Calculated properties

DD-PBE0 on HSE06 geometries run on InGaZnO4 (IGZO) [P2/m], osmium substituting for gallium (Os_Ga), Ga and Zn ordered in rows, charge +3, spin 1, about Cs symmetry, nucleus: Os with 5 O at 1.76 to 2.06 Å, part of the defect and with the most spin (remark: transition-metal guests' couplings missed their lab check; much of the isotropic part may be the PAW potential's error; the PAW potential made test molecules' isotropic parts too large; the orbital term is left out, and may be large; the isotropic part lacks core polarization) finished: isotropic part of the ¹⁸⁹Os hyperfine tensor = -327 MHz
hybrid DFT (HSE06) run on silicon-I, osmium interstitial (Os_i), charge -1, spin 1/2, about D2d symmetry, nucleus: Os with 10 Si at 2.46 to 2.71 Å, part of the defect and with the most spin (remark: transition-metal guests' couplings missed their lab check; much of the isotropic part may be the PAW potential's error; the PAW potential made test molecules' isotropic parts too large; the orbital term is left out, and may be large; the isotropic part lacks core polarization; in a test radical the isotropic part was over 25% off the all-electron value) finished: isotropic part of the ¹⁸⁹Os hyperfine tensor = -147 MHz